{"compound": "Li2Ga2S3Se", "space_group": "R3m", "method": "optB88-vdW", "DOS near E_F (about ±0.2 eV) [states/eV per atom]": 0.549}
{"compound": "K3AgTe", "space_group": "P6_3/m", "method": "DFT (r2SCAN)", "remark": "doubtful", "DOS near E_F (about ±0.2 eV) [states/eV per atom]": 0.428}
{"compound": "Ni3Co2Cu", "space_group": "P-3m1", "method": "MS1", "DOS near E_F (about ±0.2 eV) [states/eV per atom]": 0.934, "spin polarisation near the Fermi level [%]": -63.61, "maximum local spin moment [Bohr magnetons]": 2.000}
{"compound": "TaPt8", "space_group": "I4/mmm", "system": "-0.8% uniaxial strain along [100]", "method": "r²SCAN+D3(BJ)-ATM", "DOS near E_F (about ±0.2 eV) [states/eV per atom]": 0.824, "E_strain [meV per atom]": 0.809, "uniaxial tensile stress (negative in compression) [GPa]": -2.051}
{"compound": "CrCo2In", "space_group": "Fm-3m", "system": "on the lattice of TiCo2In", "method": "DFT (r2SCAN)", "DOS near E_F (about ±0.2 eV) [states/eV per atom]": 1.317, "⟨v_F⟩ [10⁵ m/s]": 1.761, "spin polarisation near the Fermi level [%]": -11.43, "maximum local spin moment [Bohr magnetons]": 2.510}
{"compound": "Ni2CuIn", "space_group": "I4/mmm", "method": "DFT-PBEsol", "DOS near E_F (about ±0.2 eV) [states/eV per atom]": 0.369, "⟨v_F⟩ [10⁵ m/s]": 6.625, "Hill shear modulus [GPa]": 60.48, "polycrystalline Young's modulus (Hill) [GPa]": 161.8, "elastic stiffness constant C11 [GPa]": 223.8, "elastic stiffness constant C12 [GPa]": 123.6}
{"compound": "WC-type hafnium monosulfide", "system": "+1.2% biaxial strain in the (11-20) plane", "method": "LDA (VWN)", "DOS near E_F (about ±0.2 eV) [states/eV per atom]": 0.068}
{"compound": "IrPt2Al2", "space_group": "P-3m1", "system": "at 5 GPa", "method": "r²SCAN+rVV10", "DOS near E_F (about ±0.2 eV) [states/eV per atom]": 0.222}